Q: What does r2SCAN ΔSCF on r2SCAN+rVV10 geometries give for a surface Co atom (bonded to H and 9 Co; level with the adsorbate-free surface's top heavy atom; one of 2 alike) beside the adsorbed product of the step B2H6 → H* + B2H5* (B2H6 dissociates at its B-H bond) on bare (0001)-oriented cobalt surface (surface concentration Γ = 1.19 nm⁻²) (remark: its lab check passed, but had no case like this; its calibration, in a metal, may not carry over; the product may have lower forms; about the mean of a spin-split line)?
A: The Co 2p3/2 BE (vs. E_F, one-point calibration to experiment) is 778.37 eV.

Q: What does HSE06 ΔSCF on r2SCAN+rVV10 geometries give for a Co atom (in C2CoO2; bonded to 2 C, and to 2 O of the surface) of the adsorbed product of the step O-H* + CoCp(CO)2 → O-Co(CO)2* + CpH on hydroxylated α-Al2O3(0001), with 15.3 bridging OH per nm² (coverage 0.73 per nm²) (remark: its lab check passed, but had no case like this; its calibration, in a metal, may not carry over; the product may have lower forms; less sure, as electrons probably drifted into a level that the hole pulls down; less sure for a transition metal in a compound)?
A: The binding energy E_b of the cobalt 2p3/2 level with respect to the vacuum level of the surface without adsorbates (calibrated to one measured line) is 785.08 eV.

Q: What does PBEsol ΔSCF on r2SCAN+rVV10 geometries give for a Co atom (bonded to 5 C, and to 2 Al and 2 Ru of the surface) of intact adsorbed CoCp2 on clean RuAl(110) (surface concentration Γ = 1.00 nm⁻²) (remark: its lab check passed, but had no case like this; partly dissociated, with a bond stretched by over 18%; may be in another magnetic state; its calibration, in a metal, may not carry over; at best metastable, as a reacted form is lower; less sure for a transition metal in a compound)?
A: The Co 2p3/2 BE (vs. E_F, one-point calibration to experiment) is 777.97 eV.

Q: What does RPBE ΔSCF on r2SCAN+rVV10 geometries give for a surface Co atom (bonded to 7 Si, and to Mo of the adsorbate; 0.8 Å below the adsorbate-free surface's top heavy atom) beside intact adsorbed MoOCl4 on clean Si-Co-Si trilayer-terminated CoSi2(111) (surface concentration Γ = 0.91 nm⁻²) (remark: its lab check passed, but had no case like this; partly dissociated, with a bond stretched by over 18%; its calibration, in a metal, may not carry over; at best metastable, as a reacted form is lower)?
A: The Co 2p3/2 BE (vs. E_F, one-point calibration to experiment) is 778.49 eV.

Task: estimate the r2SCAN ΔSCF on r2SCAN+rVV10 geometries result for a Co atom (in C12H10Co2O6; bonded to 4 C and Co, and to O of the surface) of reacted dicobalt hexacarbonyl tert-butylacetylene (rearranged) on pristine (-111) facet of m-ZrO2 (surface concentration Γ = 0.75 nm⁻²) (remark: its lab check passed, but had no case like this; its calibration, in a metal, may not carry over; other products may be lower; less sure for a transition metal in a compound).
Answer: binding energy E_b of the cobalt 2p3/2 level with respect to the vacuum level of the surface without adsorbates (calibrated to one measured line) 786.52 eV

Q: What does RPBE ΔSCF on r2SCAN+rVV10 geometries give for a Co atom (in C5H5Co; bonded to 5 C, and to 4 W of the surface) of the adsorbed product of the step CoCp2 → Co(C5H5)* + C5H5* on bare (110)-oriented tungsten surface (surface concentration Γ = 0.88 nm⁻²) (remark: its lab check passed, but had no case like this; its calibration, in a metal, may not carry over; the product may have lower forms; less sure for a transition metal in a compound)?
A: The Co 2p3/2 BE (vs. E_F, one-point calibration to experiment) is 778.71 eV.

Task: estimate the r2SCAN ΔSCF on r2SCAN+rVV10 geometries result for a Co atom (in C12H9Co2O6; bonded to 5 C) of reacted dicobalt hexacarbonyl tert-butylacetylene (split into C12H9Co2O6 (on O and Ru) and H (on Ru)) on Ru(0001)-(2×2) with 0.25 ML of O in hcp sites (surface concentration Γ = 0.57 nm⁻²) (remark: its lab check passed, but had no case like this; its calibration, in a metal, may not carry over; other products may be lower; less sure for a transition metal in a compound).
Answer: Co 2p3/2 BE (vs. E_F, one-point calibration to experiment) 779.17 eV